compound, symmetry, theory, result
Tb-Pt-Sn compound TbPt₂Sn, "P6₃/mmc, No. 194", r2SCAN, "real part of the dielectric function at 633 nm -3.0; optical dielectric constant (imaginary part, 633 nm) 11"
Sc4TiCo5, P4/mmm, r2SCAN, d ln M/d ln V 2.07; K 111 GPa